Calculated properties

cubic PtSi64 in P-43m | r²SCAN shifted to the HSE06 gap | refractive index n (λ → ∞) 3.45 | high-frequency dielectric constant 11.9 | refractive index at a wavelength of 589 nm 3.99 | energy at which direct absorption first reaches 1 per micrometre 1.67 eV | calculated blueshift of the absorption onset from the bandgap 0.95 eV | energy at which direct absorption first reaches 10 per micrometre 2.73 eV
monoclinic Na2VCl6 in P2_1/c | r²SCAN+U | electron effective mass m* 8.10 m₀
Sr2Cu in C2/m | r²SCAN+rVV10 | stiffness matrix element C46 -0.5 GPa
monoclinic CrSbS4 in C2/m | r²SCAN+rVV10 shifted to the HSE06 gap | refractive index n (λ → ∞) 3.02 | high-frequency dielectric constant 9.14 | refractive index at a wavelength of 589 nm 3.68 | optical birefringence (λ → ∞) 0.473 | birefringence Δn at 589 nm 1.508 | energy at which direct absorption first reaches 1 per micrometre 1.67 eV
tetragonal MgNiBN in P4/nmm | r2SCAN meta-GGA | bulk modulus 169 GPa
double perovskite Ba2CoMoO6 | r²SCAN+U | magnitude of e²qQ/h at the Co site 98.4 MHz | highest Co NQR frequency 21.1 MHz | Vzz(Mo) -0.069 ×10²¹ V/m² | EFG asymmetry parameter η at the Mo site 0.98 | magnitude of e²qQ/h at the Mo site 0.037 MHz | highest Mo NQR frequency 0.010 MHz
tetragonal TaMn2Pt9 in P4/mmm | r2SCAN meta-GGA | N_5d(EF) of Ta in states/(eV·Ta atom) 0.44 | N_3d(EF) of Mn in states/(eV·Mn atom) 0.22 | N_5d(EF) of Pt in states/(eV·Pt atom) 0.73
triclinic La2Tc2O9 in P-1 | r2SCAN meta-GGA | distance to the convex hull 0.0 meV atom⁻¹ | crystal binding energy relative to isolated atoms 6.01 eV per atom | mass density 5.90 g/cm3
tetragonal ErCr2Si2 in I4/mmm | r2SCAN meta-GGA | net magnetisation without the 4f contribution 0.00 μB per formula unit
rhombohedral Ba8Rh3Se in R-3m | r²SCAN+rVV10 | closest Ba–Rh contact distance 3.03 angstrom | closest Ba–Se contact distance 3.20 angstrom
Rh7Sn in Fm-3m | r2SCAN meta-GGA | free-carrier plasma energy without interband screening 6.74 eV | quasi-static Q_LSPR (−ε1/ε2) at 633 nm 1.1 | fraction of incident sunlight absorbed by an opaque specimen 22 % | VLT (10 nm film) 17 % | interband ε2 averaged over 800–2500 nm 61
cubic WFeSn in F-43m | r2SCAN meta-GGA | VB1–VB2 splitting 0.00 eV
triclinic Ba5Hf2N6 in P-1 | r2SCAN meta-GGA | closest Hf–N contact distance 2.01 angstrom | closest Ba–N contact distance 2.59 angstrom
Tl3Pr2PmS6 in C2/m | HSE06 hybrid DFT (remark: 4f levels left out) | calculated energy gap 2.1 eV
Ag2MnAsSe4 in I-4 | r²SCAN+rVV10 | average QTAIM charge of Ag 0.34 e | average QTAIM charge of Mn 1.09 e | average QTAIM charge of As 0.63 e | average QTAIM charge of Se -0.60 e
Rb2CuF4 in Cmce | r²SCAN+U | mean Rb Bader volume 25.0 Å3 | mean Cu Bader volume 8.9 Å3 | mean F Bader volume 14.7 Å3
CsSr2PaO5 in Immm | r²SCAN with spin–orbit coupling | SOC-induced valence-band spin splitting 0.00 meV | valence-band spin-splitting constant 0.00 eV Å | spin splitting of the conduction band 0.00 meV | spin-splitting coefficient αCB 0.00 eV Å
triclinic Sr4PtZr3O12 in P-1 | r2SCAN meta-GGA | electron effective mass m* 0.52 m₀
cubic Sr6HfO8 in Fm-3m | r²SCAN with spin–orbit coupling | SOC-induced valence-band spin splitting 0.00 meV | valence-band spin-splitting constant 0.00 eV Å | spin splitting of the conduction band 0.00 meV | spin-splitting coefficient αCB 0.00 eV Å
tetragonal GdCdSbO in P4/nmm | r2SCAN meta-GGA | Gd spin moment magnitude (with SOC) 6.84 μ_B
CrP2O8 in C2/c | r2SCAN meta-GGA | mean Cr Bader volume 6.7 Å3 | mean P Bader volume 2.8 Å3 | mean O Bader volume 15.0 Å3
tetragonal potassium hexafluorostannate (K2SnF6) in P4_2/mnm | r2SCAN meta-GGA | electron effective mass m* 0.74 m₀
hexagonal SrNi2In in P6_3/mmc | r2SCAN meta-GGA (remark: metallic, and in good metals electrons carry most of the heat) | B/G ratio 2.67 | longitudinal wave speed cL 3.93 km s⁻¹ | shear wave velocity 1.96 km s⁻¹ | average sound velocity 2.20 km s⁻¹ | θ_Debye 235 K | κL,min 0.56 W m-1 K-1
rhombohedral BaMoCl6 in R-3 | r²SCAN+U+rVV10 | spontaneous magnetization 0.10 T